Computed values

According to PBEsol on HSE06 geometries, a Cu–Al defect pair (Cu_{i}–Al_{Hf}) in monoclinic HfO2 (charge +1, spin 1/2, about C1 symmetry, nucleus: Cu with 5 O at 1.90 to 2.30 Å, 1 Al at 2.49 Å and 1 Hf at 2.69 Å, part of the defect and with the most spin) (remark: transition-metal guests' couplings missed their lab check; much of the isotropic part may be the PAW potential's error; the orbital term is left out, and may be large) has an isotropic hyperfine coupling constant a_iso for ⁶³Cu of -213 MHz.
At the r²SCAN+rVV10 level, a cluster of 4 Ti atoms on a MoTe2 monolayer (not reacted with the substrate) (remark: this method missed its lab check; rests on an intact structure that is metastable against reacting with the surface; the program warned about an electronic state) shows an energy of the heaped or upright form relative to the flat-lying form of -0.47 eV.
According to transition-state theory with Eckart tunneling on r²SCAN-D4//ωB97X-D3(BJ), the gas-phase reaction Al(CH3CH(CH3)O)(CH3)2 + SiCl(OSiH3)3 → Al(CH3CH(CH3)O)(CH3)Cl + Si(CH3)(OSiH3)3 (second reactant: a molecular model of a chloride; surface modeled: silica) (remark: not checked against measurements; the pair has a much lower bound form, so the molecule may stay on the site instead; another of the model's groups binds in the highest saddle, which may lie too low) has a log10 of the high-pressure-limit rate constant (cm³ molecule⁻¹ s⁻¹) at 100 °C of -26.5, a log10 of the high-pressure-limit rate constant (cm³ molecule⁻¹ s⁻¹) at 200 °C of -24.8, a log10 of the high-pressure-limit rate constant (cm³ molecule⁻¹ s⁻¹) at 300 °C of -23.6 and a log10 of the high-pressure-limit rate constant (cm³ molecule⁻¹ s⁻¹) at 400 °C of -22.7.
According to r²SCAN+rVV10, Hf(NEtMe)4 adsorbed on bare bixbyite In2O3(111) (molecular adsorption, coverage 0.56 nm⁻²) has a Bader charge on the adsorbate (net, positive for electron loss) of 0.18 e and a ΔE_vac on adsorption of -0.74 eV.
At the HISS level, Cl on O's site in amorphous In-Zn oxide (In:Zn = 1:3) (at an O site originally bonded to Zn at 1.95 Å, Zn at 1.98 Å, Zn at 2.01 Å, In at 2.22 Å) (remark: a learned potential made the glass; not checked against measurements; one site in one model) shows a Fermi level, counted upwards from the conduction band minimum, at which the ion takes two electrons and parts into a neutral O vacancy and a distant ion (charge +1) of 0.68 eV.
At the HSE06 hybrid DFT level, Zn_ad on free-standing ML 2H-WS2 (remark: not checked against measurements) shows a neutral-defect formation energy with μ_Zn from hcp Zn of 1.16 eV.
At the r²SCAN+rVV10 level, an O atom (bonded to H and C, and to Al of the surface; donating an H bond to O) of intact adsorbed MeOH on Al2O3(0001) (α phase, hydroxylated, terminal OH: 5.1 nm⁻², bridging OH: 5.1 nm⁻²) (at a coverage of 0.73/nm²) (remark: a bond of the surface opens) shows a bond distance R(O–H) of 0.99 angstrom, a bond distance R(O–C) of 1.45 angstrom, a d(O–Al_surf) of 1.97 angstrom, a H-bond distance between its own H and the accepting O atom of 1.96 angstrom and a height z (z = 0 at the top heavy atom of the adsorbate-free surface) of -0.2 angstrom.
At the RPBE//r²SCAN+rVV10 level, the reaction Al (adatom) + In (top layer) → Al (top layer) + In (adatom) (incorporation of an adatom) on clean InAs (110) facet (surface cell area 1.57 nm²) (remark: not checked against measurements) shows an incorporation energy (negative if favorable) of -1.00 eV.
According to transition-state theory on RPBE//r²SCAN+rVV10, the reaction O-Hf(C5H5)(NMe2)2* + MeOH → O-Hf(C5H5)(NMe2)(OMe)* + HNMe2 (co-reactant's ligand exchange; following O-H* + HfCp(NMe2)3 → O-Hf(C5H5)(NMe2)2* + HNMe2; the grafted Hf is bonded to one O of the surface) on SiO2(101) surface (α-cristobalite) bearing 4.9 OH/nm² as single silanols (surface cell area 1.63 nm²) (remark: r2SCAN+rVV10 missed its lab check on barriers; a higher saddle may lie on the way; a lower path may exist) has a log10 of the reaction rate per free site in s⁻¹ from the gas at 1 Torr and 100 °C of -3.4, a log10 of the reaction rate per free site in s⁻¹ from the gas at 1 Torr and 200 °C of -2.4, a log10 of the reaction rate per free site in s⁻¹ from the gas at 1 Torr and 300 °C of -1.8, a log10 of the reaction rate per free site in s⁻¹ from the gas at 1 Torr and 400 °C of -1.3, a log10 of the rate coefficient in s⁻¹ for crossing the barrier out of the adsorbed state at 100 °C of 6.0 and a log10 of the rate coefficient in s⁻¹ for crossing the barrier out of the adsorbed state at 200 °C of 7.4.
At the DD-PBE0 on HSE06 geometries level, a vacancy–Li defect pair (V_{Mg}–Li_{Mg}) in rock salt MgO (charge 0, spin 1/2, about C2v symmetry, nucleus: O with 1 O at 1.33 Å, 1 Li at 2.07 Å and 2 Mg at 2.32 Å, with the most spin, mean of 2 alike) shows an isotropic ¹⁷O hyperfine constant A_iso of -54.0 MHz, a ¹⁷O dipolar hyperfine coupling T (A∥ = a_iso + 2T) of -85.3 MHz and a spin-up minus spin-down electron count in the atom's Voronoi cell of 0.478 electrons.
According to binary-encounter-Bethe (BEB) theory on G0W0 levels//ωB97X-D3(BJ), gaseous TiCl4(NMe3) (name: tetrachloro(trimethylamine)titanium) (remark: not checked against measurements) has a total ionisation cross section σ_ion for 100 eV electrons of 27.7 Å², a total ionisation cross section σ_ion for 200 eV electrons of 21.7 Å², a total ionisation cross section σ_ion for 500 eV electrons of 12.6 Å² and a total ionisation cross section σ_ion for 1000 eV electrons of 7.58 Å².
According to HSE06 on r²SCAN geometries, an H atom (neighbours Ga at 1.63 Å (which has 4 O), Zn at 1.75 Å (3 O); nearest O at 2.62 and 2.68 Å) at an O vacancy holding one H (charge -1; as H on metal; the missing O was bonded to 2 Ga and 1 Zn; nearest metals Ga at 1.6 Å, Zn at 1.8 Å, Ga at 3.1 Å, Zn at 3.4 Å and Ga at 3.5 Å) in a-GaZnO (Ga:Zn = 2:1) (remark: such values missed their lab check, which had only other elements; a learned potential made the glass; metals trap two of the electrons) has a C_Q(²H) of 0.080 MHz and a quadrupolar asymmetry parameter ηQ of 0.24.
According to r²SCAN on r²SCAN+rVV10 geometries, a C atom (bonded to 2 H, N and C; one of 4 alike) of intact adsorbed Hf(NEtMe)4 on clean (001) face of TiSi2 in the C54 structure (at a coverage of 0.64/nm²) (remark: the thin slab distorts; the surface is metastable, as it has a lower form) has a net Bader charge of the carbon atom in the ground state of 0.39 e and a difference between the highest and lowest initial-state C 1s shifts of like atoms of 0.41 eV.
At the RPBE on rescaled r²SCAN geometries level, (100) cleavage with Se replacing Mo atoms at the fracture plane in Mo [No. 229] (1 Se per 4 primitive in-plane unit cells (planar density 2.52 × 10¹⁴ cm⁻²), electrically neutral cell, fracture plane between layers initially 1.58 Å apart) (remark: not checked against measurements; may be of another magnetic state) shows a W_sep(with Se) − W_sep(pure) per Se atom for rigid cleavage of -3.04 eV, a rigid-block cohesive strength estimated at the separation of maximum traction in r2SCAN of 31.3 GPa and an estimated change in peak cohesive stress (σ_max − σ_max,pure)/σ_max,pure at the r2SCAN peak-traction opening of -15.9 %.
According to harmonic transition-state theory on rev-vdW-DF2, the formation of O2* and O* from O3* on the Rh(211) slab with Cp preadsorbed at a surface density of 1.7 nm⁻² (1.78 nm² surface supercell) (remark: this method missed its lab check on clean surfaces' barriers; it may split as it lands; the search may have missed a lower arrangement of the layer; no saddle was found on the path) has a log10 of the reverse reaction rate per site in s⁻¹ at unit coverages and 300 °C of -10.6.
At the r²SCAN+rVV10 level, a shorted MIM capacitor with Ir(110) electrodes and a tetragonal (P42/nmc) ZrO2(100) dielectric (8 cation planes thick, clamped to the polar phase's lattice, pseudocubic indices, fourfold axis in the plane along the polar phase's long axis, fcc Ir strained to fit the film, abrupt single-domain model, at the narrower of its two interfaces) (remark: not checked against measurements; the film reconstructed here) shows an interlayer spacing between the last cation layer of the film and the first electrode layer of 2.69 angstrom, a buckling of the first electrode layer of 0.23 angstrom, a Q_Bader/A of the electrode's nearer half of -0.19 e/nm², an average net charge on the film's outermost oxygen atoms from Bader analysis of -1.17 e and a maximum height of the film's O atoms above its outermost cation plane of 1.06 angstrom.
According to RPBE//rev-vdW-DF2, the decomposition of adsorbed AlH(CH3)2 to adsorbed Al(CH3)2 and adsorbed H on aluminum-terminated Al3Ta(110) with 17.2 preadsorbed aluminum atoms per square nanometer (1.4 nm² surface supercell) (remark: this method puts whole depositions too far uphill) has a ΔEr (each adsorbed species calculated separately) of 0.14 eV.
According to r2SCAN meta-GGA, a vacancy of Se in zinc-blende ZnSe [F-43m] (in its lowest form at each charge) (remark: not checked against measurements) has a relaxation volume ΔV_rel of the +2 charge state, Fermi energy at the valence band edge of 24.1 Å^3, a relaxation volume in charge state +2 with the Fermi level at the conduction band minimum of 45.2 Å^3, a gradient of formation energy against tensile biaxial strain, (001) plane, charge +2, p-type limit (EF at VBM) of -81 meV/% and a formation energy strain slope, uniaxial tension ∥ [110], q = +2, EF − E_VBM = 0 of -41 meV/%.
According to HSE06 on r²SCAN geometries, an In atom (with a share of the trapped electrons; neighbours O at 2.13, 2.14, 2.37 and 2.54 Å; nearest metal In at 2.88 Å; 3.0 Å from the defect) at interstitial H (charge -1; as a hydroxyl; nearest metals Zn at 2.4 Å, Zn at 2.6 Å, Ga at 2.7 Å, In at 2.7 Å and In at 3.0 Å) in non-crystalline In–Ga–Zn oxide with [In]:[Ga]:[Zn] = 3:2:1 (remark: such values missed their lab check, which had only other elements; a learned potential made the glass; metals trap two of the electrons, and in HSE06 such forms are almost never as stable as charge +1; includes a lasting rearrangement of the glass) has an indium-115 quadrupolar coupling C_Q of 475 MHz and a quadrupolar asymmetry parameter ηQ of 0.62.
At the binary-encounter-Bethe (BEB) theory on Hartree-Fock orbitals with an ωB97M-V threshold level, gaseous GaH3(NH3) (name: amminetrihydridogallium) (remark: this method missed its lab check) shows a σ_max (total electron-impact ionization) of 7.52 Å².
At the level of a mean-field microkinetic model on r²SCAN+rVV10//rev-vdW-DF2 (worse than guessing on published processes), thermal Pt ALD on Pt(111) (Pt(acac)2 + SiH4) (doses: 10 Pa for 2 s then 100 Pa for 10 s, with 5 s purges, acac: acetylacetonate) (remark: this model missed its lab check; the model has no sink for the precursor's carbon, so any that stays limits growth; saturation is unsure, as dense layers rebuild the surface; no growth of Pt, with solid Si favoured; that may be false, as this functional puts deposition too far uphill) shows a net Pt gain per ALD cycle at a substrate temperature of 100 °C of 0.00 atoms/nm², a net Pt gain per ALD cycle at a substrate temperature of 200 °C of 0.00 atoms/nm² and a net Pt gain per ALD cycle at a substrate temperature of 300 °C of 0.011 atoms/nm².
At the r²SCAN with HSE06 band edges level, a P substitutional on Mg (P_{Mg}) in ordered Mg0.125Zn0.875Se [No. 216] (alloy with ordered site occupancies) (remark: an unsure finite-size correction; a charge may not be stable; the host's gap may be too narrow) shows a trap level Et − Ev (2+/3+) of 0.31 eV and a trap depth Ec − Et (2+/3+) of 2.19 eV.
According to r²SCAN+rVV10//rev-vdW-DF2, AlFI2* → AlI2* + F* on the Al-terminated Ni2Al3(10-11) surface (remark: the same calculation in rev-vdW-DF2 missed its lab check) has an ETS − EIS, with the adsorbed reactant as initial state of 0.61 eV and an apparent activation energy relative to the gas-phase reactant of -2.28 eV.
At the DFT-LDA level, wz-AlN:B,Y with 4.17% B and 4.17% Y as percentages of all cation sites (fully relaxed, one Al44B2Y2N48 SQS, uniform switching through the layered hexagonal (P6_3/mmc) structure) (remark: not checked against measurements) shows a polarization switching barrier of 226.2 meV per formula unit and an energy offset of the reversed-polarization state from the starting state, without dopant migration of -4.0 meV per formula unit.